DFT results

crystal & space group & system & theory & remark & result \\
\hline
Mg4Bi3SbO14 & C2/m & - & SevenNet-l3i5 (machine-learned potential) & - & formation enthalpy -1.48 eV/atom \\
RuBi2 & Pnnm & - & r²SCAN & - & formation enthalpy 0.08 eV/atom \\
orthorhombic Ba3ZnAlSn2 & Imm2, orthorhombic & - & r²SCAN & - & mass density 4.932 g/cm^3; mean nearest-neighbour distance 3.068 Å; length of lattice vector a 4.666 Å; lattice constant b 5.188 Å; cell parameter along the c axis 20.63 Å; mean distance d_avg of the 3 nearest atoms from the Zn site 2.670 Å \\
VNbO5 & P4/nmm & +0.75% uniaxial strain along [100] & HSE06+D3(BJ) & - & calculated VBM–CBM gap 2.77 eV \\
orthorhombic Cs2Rb2NiPdSe4 & Pmm2, orthorhombic & - & r²SCAN & - & formation enthalpy -0.99 eV/atom \\
tetragonal Na2ScRuO6 & P4/mmm, tetragonal & P4/mmm order with 33% unlike pairs & rev-vdW-DF2 & doubtful: it includes the strain energy of another functional's geometry & energy relative to the ordered Fm-3m structure 146.9 meV/atom \\
trigonal NbWCo10 & P312, trigonal & - & SevenNet-0 (machine-learned potential) & - & average volume per atom 11.7 Å^3/atom \\
orthorhombic TaNb2Cr2N5 & Imm2, orthorhombic & - & GGA-PBEsol & - & average volume per atom 9.8 Å^3/atom \\
Gd6CoTe2 & P-62m & -3% uniaxial strain along [0001] & HSE & doubtful & largest local spin magnetic moment μ_spin 7.200 μB \\
triclinic C12H8N2Se4 & P-1, triclinic & - & r2SCAN+D3(BJ)-ATM & - & calculated VBM–CBM gap 0.71 eV \\
orthorhombic AlSbO4 & Cmcm, orthorhombic & - & AK13 & - & calculated VBM–CBM gap 2.53 eV \\
tetragonal Ni2Ir4GaAl & P4/mmm, tetragonal & - & r2SCAN+rVV10 & doubtful & VRH shear modulus G 91.63 GPa; modulus of elasticity (Hill average) 246.8 GPa; elastic stiffness c11 413.5 GPa; elastic stiffness c12 161.0 GPa; elastic stiffness c13 230.8 GPa; elastic stiffness c33 343.3 GPa \\